According to r2SCAN+SOC, VAu (space group P21/m) has an average DOS within approximately ±0.2 eV of the Fermi level of 0.877 states/eV per atom and an avg. Fermi velocity v_F of 3.341 10⁵ m/s. According to PBEsol+DMFT, orthorhombic tantalum vanadium germanide (TaV2Ge6) (space group C222, no. 21) has a largest lasting magnetic moment of any d shell in the paramagnetic regime of 0.310 μ_B, a maximum equal-time d-shell moment of 1.917 μ_B and a quasiparticle mass enhancement factor m*/m_b of 1.236.